{"compound": "K2CaH4", "space_group": "I4/mmm", "method": "LAK", "formation energy per atom [eV atom⁻¹]": -0.45}
{"compound": "TiNiCu4Al2", "space_group": "Pmmm", "method": "SevenNet-0 (machine-learned potential)", "remark": "doubtful: it relaxed to a cell whose proportions differ from the given one's by over 8%", "mean atomic volume [Å³/atom]": 12.8}
{"compound": "Rb2UBr6", "space_group": "Fm-3m", "method": "PET-OMat-S (machine-learned potential)", "mean atomic volume [Å³/atom]": 39.5}
{"compound": "Mg3Cu4Sn", "space_group": "I4/mmm", "method": "r2SCAN meta-GGA", "formation energy per atom [eV atom⁻¹]": -0.06}
{"compound": "Na4Y2ScInS8", "space_group": "C2/m", "method": "HSE06 hybrid DFT", "remark": "doubtful: it includes the strain energy of another functional's geometry", "formation energy per atom [eV atom⁻¹]": -1.73}
{"compound": "Ba6InBiSb", "space_group": "P-6", "method": "vdW-DF", "remark": "doubtful: it includes the strain energy of another functional's geometry", "formation energy per atom [eV atom⁻¹]": -0.80}
{"compound": "KAg3F6", "space_group": "Cmmm", "method": "SevenNet-l3i5 (machine-learned potential)", "mean atomic volume [Å³/atom]": 17.6}
{"compound": "AuAgCl6", "space_group": "P312", "system": "+2.25% biaxial strain in (0001), no Poisson relaxation", "method": "HSE06 hybrid DFT", "calculated E_g [eV]": 1.33}
{"compound": "Li2MgSnS4", "space_group": "I-4", "method": "r2SCAN meta-GGA", "CBM effective mass [m_e]": 0.46}
{"compound": "MgHCl", "space_group": "P63/mmc", "system": "+2.25% biaxial strain in (11-20), no Poisson relaxation", "method": "DFT-LDA", "hole effective mass (harmonic mean over directions) [m_e]": 0.737}
{"compound": "BiAsS3", "space_group": "R3m", "system": "on the lattice of BiAsSe3", "method": "HSE06+D3", "calculated E_g [eV]": 1.12}
{"compound": "B8P6SbAs", "space_group": "Amm2", "method": "DFT (PBEsol)", "hole effective mass (harmonic mean over directions) [m_e]": 0.277}